Simulation summary

r²SCAN run on ZnS (No. 216), APB on (110), periodic faults 30 Å apart, after lateral sliding from ideal registry, at −3% strain along the plane normal, accounting for work done against the constant load (remark: not checked against measurements) finished: calculated bandgap of the fault-free crystal = 2.720 eV